DFT results

## CsCdBr2Cl (No. 123)
r2SCAN results
remark: doubtful: the cell and its end members may not have kept one structure
energy of mixing from CsCdCl3 and CsCdBr3 in the Pm-3m structure: 4.622 meV/atom